* reaction tmm* → CH2C(CH)CH2* + H* on Mo(111), tmm: trimethylenemethane: harmonic transition-state theory on rev-vdW-DF2 (remark: this method missed its lab check on barriers) log10 of the forward rate constant in s⁻¹ (200 °C) 5.1, log10 of the forward rate constant in s⁻¹ (300 °C) 6.4, log10 of the forward rate constant in s⁻¹ (400 °C) 7.4, log10 of the backward rate constant in s⁻¹ (300 °C, per site at unit coverages) 5.6
* the reaction Ru(acac)3* + O* → Ru(acac)2* + CH3C(O)2CHC(CH3)O* on Ru(10-11), acac: acetylacetonate: harmonic transition-state theory on RPBE//rev-vdW-DF2 (remark: close to its periodic image, so may depend on the cell's size; the barrier may be far too high, as the path may not begin at the reactant's lowest pose; only an estimate, as no saddle converged) log10 of the forward rate constant in s⁻¹ (200 °C, per site at unit coverages) -10.2, log10 of the forward rate constant in s⁻¹ (300 °C, per site at unit coverages) -5.9, log10 of the forward rate constant in s⁻¹ (400 °C, per site at unit coverages) -2.8, log10 of the backward rate constant in s⁻¹ (300 °C, per site at unit coverages) -0.8
* loss of one F atom from adsorbed PF$_{2}$ to the Rh(111) surface, leaving PF* and F*: harmonic transition-state theory on optB88-vdW//rev-vdW-DF2 (remark: the same calculation in rev-vdW-DF2 missed its lab check on barriers) log10 of the forward rate constant in s⁻¹ (200 °C) 4.5, log10 of the forward rate constant in s⁻¹ (300 °C) 5.9, log10 of the forward rate constant in s⁻¹ (400 °C) 7.0, log10 of the backward rate constant in s⁻¹ (300 °C, per site at unit coverages) 8.9
* decomposition of adsorbed SiCl$_{2}$(CH$_{3}$)$_{2}$ to adsorbed SiCl$_{2}$CH$_{3}$ and adsorbed CH$_{3}$ on the Ir(111) surface: harmonic transition-state theory on r2SCAN+rVV10//rev-vdW-DF2 (remark: the same calculation in rev-vdW-DF2 missed its lab check on barriers; a lower path, on which other bonds change too, may exist; further bonds break past the saddle) log10 of the forward rate constant in s⁻¹ (200 °C) 1.0, log10 of the forward rate constant in s⁻¹ (300 °C) 2.8, log10 of the forward rate constant in s⁻¹ (400 °C) 4.1, log10 of the backward rate constant in s⁻¹ (300 °C, per site at unit coverages) -8.0, log10 of the reaction probability per collision from the gas (300 °C) -7.1